{"compound": "CrZn3O6", "space_group": "R3", "method": "DFT (PBEsol)", "strong-absorption edge at α = 10 × 10⁴ cm⁻¹ [eV]": 1.341, "spectral reflectance at 589 nm [%]": 32.01, "589 nm refractive index": 3.048, "193 nm refractive index": 1.583, "extinction coefficient κ (λ = 193 nm)": 1.020}
{"compound": "InAlCl6", "space_group": "C2", "system": "+1.5% uniaxial strain along [100], other dimensions held", "method": "r²SCAN+D3(BJ)", "strong-absorption edge at α = 10 × 10⁴ cm⁻¹ [eV]": 4.723, "spectral reflectance at 589 nm [%]": 9.292, "589 nm refractive index": 1.877, "extinction coefficient κ (λ = 589 nm)": 0.000, "193 nm refractive index": 2.089, "extinction coefficient κ (λ = 193 nm)": 0.238}